Simulation summary

non-crystalline In-Zn oxide of metal composition In:Zn = 1:5, O atom (neighbours Zn at 1.93 Å (which has 4 O), Zn at 1.99 Å (4 O), Zn at 2.04 Å (4 O), Zn at 2.07 Å (5 O)), pristine, quenched model 2, 1 eV broadening, energies calibrated against the measured ZnO peak | LAK with a full core hole on r2SCAN geometries (remark: such values missed their lab check; a learned potential made the glass) | O K-edge absorption onset at a cross section of 0.25 Mb: 531.72 eV | centroid energy of the O K-edge absorption spectrum between 528 and 548 eV: 538.49 eV | oxygen K-edge absorption peak energy (1st of 4 peaks): 534.6 eV | O K-edge photoabsorption peak location (no. 2 of 4): 536.4 eV | oxygen K-edge NEXAFS peak position (3rd peak out of 4): 540.8 eV | O K-edge XANES peak energy (peak 4 of 4): 545.4 eV
monoclinic hafnium(IV) oxide in P2_1/c, no. 14, (Sr_Hf–H_i) defect complex, defect charge 0, electron spin 1/2, point symmetry ~C1 | PBEsol on HSE06 geometries (remark: this charge is never the stable one) | total spin population on the H atoms: 0.00 electrons | total spin population on the Hf atoms: -0.01 electrons | total spin population on the O atoms: 0.99 electrons | total spin population on the Sr atoms: 0.02 electrons
second transition state in the aqueous cleavage of the Si-Si bond of Si(OH)2-Si on an edge of a ten-atom cage cut from silicon and capped with H, as on a (100) face (a cluster model of silicon) by NH2O⁻, 3 further explicit waters, etchant at 1 mol/L, associative path; at this point: Si-Si breaks | B3LYP-D4/C-PCM | r(Si–Si_leaving): 3.082 Å | imaginary frequency magnitude: 53 cm⁻¹
elementary step BHOC(CH3)(CHC(CH3)(O))(ads) → acac(ads) + BH(ads) on the Ir(100) surface, acac: acetylacetonate | harmonic transition-state theory on RPBE//rev-vdW-DF2 | log10 of the forward rate constant in s⁻¹ at 200 °C: 6.4 | log10 of the forward rate constant in s⁻¹ at 300 °C: 7.5 | log10 of the forward rate constant in s⁻¹ at 400 °C: 8.3 | log10 of the reverse rate constant in s⁻¹ at 300 °C, per site at unit coverages: 2.2
H-elimination step cyclo[C(CHCH3)CHCHCHCH]* → cyclo[C(CCH3)CHCHCHCH]* + H* on a CoSi2(110) slab with Co/Si termination | harmonic transition-state theory on rev-vdW-DF2 (remark: this method missed its lab check on barriers) | log10 of the forward rate constant in s⁻¹ at 200 °C: 3.7 | log10 of the forward rate constant in s⁻¹ at 300 °C: 5.6 | log10 of the forward rate constant in s⁻¹ at 400 °C: 6.9 | log10 of the probability of reaction per surface impingement from the gas at 300 °C: 0.0
wurtzite GaN with Mg on 16.7% of the cation sites and Ti on 16.7% of the cation sites, (0001) film at +2% biaxial strain, one quasi-random Ga32Mg8Ti8N48 cell | LDA (remark: the same calculation in r2SCAN+rVV10 missed its lab check) | high-frequency relative permittivity ε∞ perpendicular to c: 6.33 | electronic contribution-only relative permittivity ε∞,33, 3 ∥ c: 6.58
dissociation of adsorbed Ru(acac)2(CO)2 into Ru(CH3C(O)CHC(CH2)O)(acac)(CO)2* and H* over Ru(10-15) at a precoverage of 5.9 CO per nm², 1.69 nm² cell, acac: acetylacetonate | RPBE//rev-vdW-DF2 (remark: any barrier to entering the layer is left out) | TS energy vs. gas-phase reactant: 3.34 eV
In-Ga-Zn oxide (amorphous, 3:2:1 metal atomic ratio), O atom (bonded to 4 In at 2.09 to 2.40 Å), defect-free, melt-quenched sample 7 | r2SCAN with semicore states (remark: such values missed their lab check; a learned potential made the glass) | ¹⁷O QCC (C_Q): -2.22 MHz
α-quartz silicon(IV) oxide, (C_Si–Ge_Si) defect complex, lowest formation energy configuration for each q | r²SCAN (remark: not checked against measurements) | transition level ε(+/0) measured from the VBM: 0.04 eV | pressure derivative of the (+1/0) level position above the valence-band maximum: -83 meV/GPa | pressure coefficient of the energy separation from the (+1/0) level up to the CBM: 176 meV/GPa
uncovered (110) face of tantalum, surface Ta atom (bonded to 10 Ta, and to S of the adsorbate; 0.1 Å above the adsorbate-free surface's top heavy atom; one of 2 alike) beside intact adsorbed EtSH, at a coverage of 0.81/nm² | r2SCAN ΔSCF on r2SCAN+rVV10 geometries (remark: its lab check passed, but had no case like this; at best metastable, as a reacted form is lower) | Ta 4f7/2 binding energy (referenced to the Fermi level, calibrated to one measured line): 21.95 eV | ΔEB(Ta 4f7/2) relative to the substrate line: 0.38 eV | ΔBE_initial(Ta 4f7/2) vs. substrate peak: 0.46 eV | final-state (screening) contribution to the Ta 4f7/2 binding energy shift from the substrate line: -0.08 eV
ordered Mg0.5Zn0.5Se in P-4m2, no. 115, Pd_Mg defect, ordered compound, μi set to the pure elements | rev-vdW-DF2 with HSE06 band edges (remark: not checked against measurements) | defect formation energy E^f for a mid-gap Fermi level: 3.62 eV | lowest-formation-energy charge state at midgap: 0.00 e
the gas-phase abstraction ZrCl4 + GeH3 → ZrCl3 + GeH3Cl | CCSD(T)//ωB97X-D3(BJ) (remark: the same calculation in ωB97M-V missed its lab check on activation energies; the saddle lies below the separated products; its basis overbinds saddles with such heavy atoms, so the barrier is probably too low) | activation enthalpy at 298 K relative to the separated reactants on the doublet surface: 51.3 kJ/mol
NO adsorbate on a clean bixbyite In2O3(111) slab, non-dissociative adsorption, θ = 0.56 nm⁻² | r2SCAN+rVV10 (remark: a self-trapped state could be lower; the gap nearly closes, so it's sensitive to the cell and method) | nonlocal dispersion component of E_ads: -0.17 eV | ΔZPE of adsorption: 0.09 eV | highest harmonic wavenumber of the adsorbate: 1394 cm⁻¹
wurtzite gallium mononitride in P6_3mc, no. 186, (Mg_Ga–S_N) defect complex, charge 0, atom: S with 3 Ga at 2.23 to 2.24 Å and 1 Mg at 2.36 Å, part of the defect | r2SCAN ΔSCF (remark: such values missed their lab check, which had only other elements) | S 2p XPS chemical shift vs. S on the N site (q = +1): -0.73 eV | S 2p initial-state CLS vs. S_N (q = +1): -0.82 eV | S 2p XPS shift due to final-state effects (referenced to sulfur substituting for nitrogen in the +1 charge state): 0.09 eV
4H-carborundum, (S_C–C_i) defect complex, 4H polytype, charge +1, C1 symmetry, local vibrational mode: the highest of 2 found about its light atoms, mainly a stretch of C-C | RPBE at r2SCAN's lattice | harmonic vibrational wavenumber: 1376 cm⁻¹
niobium disilicide (NbSi2) in P6_222, no. 180, vacancy-mediated migration of silver, replacing silicon, with a silicon-site vacancy as its partner | r²SCAN | silver Bader net charge in the minimum-energy state: -0.40 e | μ(Ag) in the lowest-energy state: 0 μ_B | defect relaxation volume in the ground state: 4.9 Å^3 | shortest Ag–Si interatomic distance in the most stable configuration: 2.67 Å | shortest Ag–Nb interatomic distance in the most stable configuration: 2.69 Å
AlN (P63mc) with S on 2.78% of the N sites (1.3×10²¹ cm⁻³), periodic array of neutral dopants, at the undoped r2SCAN lattice, site symmetry m, no spin-orbit coupling | LAK on r2SCAN geometries (remark: not checked against measurements) | computed average majority-spin in-gap impurity band energy relative to the VBM: 4.05 eV | computed bottom of the majority-spin impurity band in the band gap, measured from the valence band maximum: 3.91 eV | computed top of the majority-spin in-gap impurity band relative to the VBM: 4.12 eV | occupancy of the majority-spin in-gap impurity band: 100 % | weight of the majority-spin in-gap impurity states on the S site: 0.0 % | contribution from the neighbours of S to the impurity band in the band gap (majority spin): 21 %
[Sn(H2PO4)2(OH)2(H2O)2]⁰(aq), octahedral, singlet, ligand bound by 2 phosphoryl O, protonated at phosphoryl O ×4; ligand, in any protonation state: phosphate | ωB97M-V/SMD//B3LYP-D4 with no outer waters | minimum Sn–O(phosphoryl) Wiberg bond order: 0.46 | highest Sn–phosphoryl O Wiberg bond index to the ligand: 0.47 | smallest WBI between Sn and coordinated OH⁻: 0.57 | highest Wiberg bond index (WBI) between Sn and a hydroxide ligand: 0.66 | smallest Wiberg bond order among the Sn–OH2 bonds: 0.32 | highest WBI among the Sn–H2O bonds: 0.37
TiSi2O6 (amorphous), one Xe atom, at one cell's bottleneck, in a ring of 4 Ti, 4 Si and 8 O atoms, centred 1.49 Å from the nearest atom of the undisturbed glass, closest contact Xe to O 2.76 Å | rev-vdW-DF2 on r2SCAN+rVV10 geometries (remark: not checked against measurements; a learned potential made the glass; bonds of the glass change; counted from a lower form of the glass) | bottleneck energy of the easiest diffusion path through the glass, relative to the most stable site: 2.39 eV
O vacancy near the interface of monoclinic ZrO2(001) on amorphous SiO2, d = 3.5 Å from interface 2 into a-SiO2, local coordination 2 × Si | HISS (remark: one site in one model; a metastable level in HSE06; the same calculation in HSE06 missed its lab check) | thermodynamic transition level ε(+1/0) referenced to the valence band maximum of monoclinic ZrO2: 1.70 eV
gaseous Sn(tBu)(NMe2)3, name: (tert-butyl)tris(dimethylamido)tin | binary-encounter-Bethe (BEB) theory on Hartree-Fock orbitals with an ωB97M-V threshold (remark: this method missed its lab check) | peak total electron-impact ionisation cross-section: 38.0 Å²
tungsten monocarbide (WC) in P-6m2, no. 187, helium diffusing interstitially, He at the maximum of the energy profile for [001] diffusion, with 3 C and 6 W as neighbors | r²SCAN | lower local-mode energy ħω_⊥ of helium transverse to the path (frozen host): 131 meV | higher He vibrational frequency ħω normal to the jump path in a rigid host lattice: 131 meV
ZrO2:Zn (3.12 cat%) in the monoclinic P21/c phase with compensating V_O on 1.56% of sites, epitaxial constraint: polar phase (111), biaxial strain +2%, orientation of lowest energy for this phase, 1 SQS, Zr31ZnO63 | r2SCAN+rVV10 (remark: not checked against measurements) | total energy difference with respect to the Pca2_1 ferroelectric film: -12.4 meV per formula unit
pristine Mo(110) after an uptake of 7.2 H atoms nm⁻², recoil ejection of Mo from the surface, outward normal kick, Mo site with 10 Mo-Mo and 2 Mo-H bonds to the surface, 1.11 Å down from the uppermost atom, 0.84 nm² surface cell at 0 K | PBEsol on r2SCAN geometries (remark: the same calculation in r2SCAN missed its lab check on differences between elements' cohesive energies) | ΔE for removal of neutral Mo to infinity (all atoms frozen): 9.27 eV